compound	space group	system	method	remark	result
ordered In0.25Al0.5Ga0.25As0.75Sb0.25	P1	P1-type order, 58% pairs of dissimilar atoms	DFT-LDA	doubtful: it includes the strain energy of another functional's geometry	energy of formation -0.30 eV per atom
RbCdF3	Pm-3m	on the lattice of CsCdF3	GGA-PBE	-	lowest optical phonon at the zone centre (negative if imaginary) 46.27 cm⁻¹; mean electronic relative permittivity 2.374
Sr2GaSbO6	Fm-3m	+1% biaxial strain in the (110) plane	PET-MAD-S 1.6+D3(BJ) (machine-learned potential)	-	volume 12.3 Å³ per atom
bismuth scandium oxide (BiScO3)	R3m	at 5 GPa	r2SCAN meta-GGA	-	static permittivity 16.6